r²SCAN on r²SCAN+rVV10 geometries run on bare Ru(0001) surface, intact adsorbed NEt3, 0.99 nm⁻² coverage finished: work function with the adsorbate present = 3.44 eV
r²SCAN on r²SCAN+rVV10 geometries run on p(2×1)-O/Mo(110) (0.5 ML, threefold hollow), reacted MeSO3H (split into CH3O3S (on Mo) and H (on O)), 0.89 nm⁻² coverage (remark: other products may be lower) finished: work function with the adsorbate present = 4.20 eV
r²SCAN on r²SCAN+rVV10 geometries run on bare RuAl(110), adsorbed atomic Cl, coverage 1.00 per nm² finished: work function with the adsorbate present = 4.82 eV
r²SCAN on r²SCAN+rVV10 geometries run on (2×2) phase of fcc-site O on Ir(111) at 1/4 ML coverage, intact adsorbed SiCl4, 0.98 nm⁻² coverage (remark: at best metastable, as a reacted form is lower) finished: work function with the adsorbate present = 5.20 eV